Simulation summary

BiAsSe3 in Pnma; HSE; computed min. direct gap 1.56 eV; computed Eg^SOC 1.10 eV
BaTa4O6 in P4/mmm; r²SCAN; mean atomic volume 13.0 Å3/atom
Li3Ga(BO3)2 in P-1; HSE; computed energy band gap 6.20 eV
Cu6Zn3Sn3Se4S8 in Cm, Cr-on-Cu substitution; the study of a defect (r2SCAN, against HSE06's band edges); E_f(defect) at EF = (EV + EC)/2 for the most favorable chemical potentials 1.54 eV
Na7Sr8Mn8SnH48 in Cm; r²SCAN; elastic shear modulus 22 GPa; Young modulus 54 GPa
Hf-Ag compound Hf2Ag in I4/mcm, (0 0 1) surface plane; r2SCAN+rVV10; surface energy per unit area 1.82 J m-2
Ca2GaSbO6 in P21/c; r²SCAN; bulk elastic modulus 174 GPa
SmMnSi in P4/nmm, (001) surface; r²SCAN; vacuum work function 2.57 eV
titanium telluride TiTe3 in P21/m; r2SCAN+rVV10; exfoliation energy without dispersion correction 7.3 meV/Å²
6H-PuAl3; r²SCAN; vF (rms) 1.33 10⁵ m/s; ωp (E ∥ a) 1.27 eV; plasma energy along the b direction 1.27 eV; ħω_p,c 1.54 eV
tin iridium sulfide SnIrS in P21/c; the study of doping limits (r2SCAN, against HSE06's band edges); p-type doping limit above the VBM -0.52 eV; n-type dopability limit below the conduction-band minimum (CBM) -0.56 eV
Ba2AuScO4 in P4/mmm; HSE; computed energy band gap 3.04 eV
Ir-Al compound IrAl3 in P63/mmc, (11-20) surface plane; PET-MAD, on structures that it relaxed and DFT didn't (remark: on (11−20), nearest to Al); CO dissociation barrier from the adsorbed state, with energies and relaxed structures from a machine-learned interatomic potential 1.02 eV; ETS for CO dissociation (relaxed and evaluated with an ML potential) -0.33 eV; machine-learned force field (MLFF) energy of side-by-side CO dissociation products at MLFF-optimized geometries -2.97 eV
indium vanadium oxide InVO4 in Cmcm; HSE; computed energy band gap 4.70 eV
Cd3ZnTe4 in P-43m; r2SCAN+rVV10; formation energy per atom -0.51 eV per atom
NaBi5Ta4O18 in Cm; G0W0 with the Bethe-Salpeter equation (from r2SCAN); lowest G₀W₀-BSE excitation energy at Q = 0 4.43 eV; computed exciton binding energy included in the optical gap 0.31 eV